DFT results

HSE12s gives the (10-10) surface plane of AlTaZrC (space group No. 186) (slab thickness = 10.9 Å) (remark: doubtful: it includes the strain energy of another functional's geometry) a surface energy of 2.90 J/m².

r2SCAN+rVV10 gives the (11-20) surface plane of Ca3N2 (space group No. 164) (slab thickness = 11.5 Å) a surface energy of 1.28 J/m².

r2SCAN+rVV10 predicts that the (100) surface plane of Ni2TiHf (space group No. 11) (slab thickness = 14.2 Å) has a surface energy of 2.07 J/m².

DFT (r2SCAN) gives the (111) surface plane of In2Ni6N (space group No. 225) (slab thickness = 13.0 Å) a surface energy of 1.33 J/m².

hybrid DFT (HSE06) predicts that the (110) surface plane of ZnRhRuTi (space group No. 216) (slab thickness = 8.5 Å) (remark: doubtful: it includes the strain energy of another functional's geometry) has a surface energy of 2.20 J/m².

SCAN+rVV10 predicts that the (10-10) surface of Sr2CdO3 (space group P-3m1) (9.2 Å film) (remark: doubtful: it includes the strain energy of another functional's geometry) has a surface energy of 1.54 J/m².

HISS predicts that the (010) surface plane of IrGeP (space group No. 31) (slab thickness = 10.8 Å) has a surface energy of 2.58 J/m².

hybrid DFT (HSE06) gives the (001) surface of Ta5Ru6Ni (space group Immm) (12.8 Å film) (remark: doubtful: it includes the strain energy of another functional's geometry) a surface energy of 2.87 J/m².